Simulation summary

SiHI2(ads) → SiI2(ads) + H(ads) on Mo3Si(110) (Si termination, F precoverage 14.8 nm⁻²), slab cell with a surface area of 1.35 nm² by rev-vdW-DF2 (remark: this method missed its lab check on clean surfaces' barriers; the surface itself rearranges; the layer rearranges into a higher form than its reference, and a lower one may exist; the layer has a lower arrangement that the search missed; may include a further rebuilding of the surface) => Ea from the adsorbed reactant 0.42 eV
CH3CHCH2(ads) → CH3CHCH(ads) + H(ads) on CoSi2(111) (Si termination, Si precoverage 16.1 nm⁻²), slab cell with a surface area of 1.12 nm² by optB88-vdW//rev-vdW-DF2 (remark: the same calculation in rev-vdW-DF2 missed its lab check on clean surfaces' barriers; the barrier may be too high, as the path starts above the reactants' lowest state) => Ea from the adsorbed reactant 1.69 eV, activation barrier for the back reaction starting from separately adsorbed products 1.43 eV, ETS relative to the gas-phase reactant 0.45 eV, transition-state destabilization relative to the clean surface, both energies referenced to the gas (positive = less stable) 0.33 eV